Simulation summary

[transition-state theory on optB88-vdW//r2SCAN+rVV10 (no better than guessing on published processes)] adsorbate-free TiN(100) paired with non-crystalline SiO₂ bearing 4.1 OH per square nanometre, initial uptake of bis(cyclopentadienyl)ruthenium after the inhibitor butylphosphonic acid (100 Pa; a layer with a one-molecule gap in each cell wherever it stays), at 10 Pa precursor (remark: r2SCAN+rVV10 missed its lab check on sticking probabilities; first steps on ideal surfaces, not a film's selectivity; one patch of a glass that a learned potential made; the limits are for a further step that takes 1 s or no time; the slab has a lower form; this approach missed its lab check on selectivity; uptake on TiN(100) may be too low): lower bound on log₁₀(r_TiN(100)/r_SiO₂) at 150 °C = -26.9, upper limit of log10 of the uptake rate on TiN(100) over that on SiO₂ at 150 °C = -12.7